Compound; Symmetry; Functional; Formation energy from the elements [eV atom⁻¹]
CrGe; Amm2; r2SCAN; 0.05